Simulation summary

## clean (0001) facet of Ru, reaction [C2H5O]* + Hf(OtBu)4 → OtBu* + [C2H5O]Hf(OtBu)3 (Hf(OtBu)4 = tetrakis(tert-butoxo)hafnium) at a full inhibitor layer of ethanol (bound by EtOH → C2H5O* + ½ H2; 5.7 per nm²), less one molecule per cell,, lateral cell area: 1.57 nm²
r2SCAN+rVV10 results
remark: not checked against measurements; the separated products may be too high
E(separated products) − E(separated reactants): 0.58 eV